Within BLYP, In substituting for Zn in Na2ZnGeO4 in C2/m (1 in 4) (remark: doubtful: it includes the strain energy of another functional's geometry) is found to have a substitutional energy of 1.32 eV.

The point defect N_O (site 1 of 4) in Lu2TaNbO8 in P2, no. 3 (1 of 16 replaced) was studied in BLYP (remark: doubtful: it includes the strain energy of another functional's geometry), where its substitutional energy equals 4.91 eV.

Pt substituting for Ag in AgCuIn4 in I422 (1 in 4) was studied in PBE, where its substitutional energy equals -1.25 eV.

Within r2SCAN, the point defect Ti_Ta in 6H-Ba4Ta2O9 in P63/m, no. 176 (1 of 4 replaced) is found to have a substitutional energy of 2.47 eV.

The point defect N_O in rutile-type SiO2 (1 of 16 replaced) was studied in LDA, where its substitutional energy equals 4.92 eV.

The point defect B_C (site 3 of 5) in SnSi4C5 in R3m, no. 160 (1 of 20 replaced) was studied in PET-MAD-S 1.6 (machine-learned potential), where its substitutional energy equals 1.05 eV.

Ga substituting for Si (next to 2 Ge and 2 Si) in SiGe in I-4m2 (1 in 15) was studied in PBE (remark: doubtful: it includes the strain energy of another functional's geometry), where its substitutional energy equals 0.43 eV.

The point defect Sn_Al (site 1 of 4) in Al4PAs3 in R3m, no. 160 (biaxially strained by +3% in the (0001) plane ({111} in cubic notation), substituted fraction 1/16) was studied in PBEsol, where its substitutional energy equals 1.38 eV.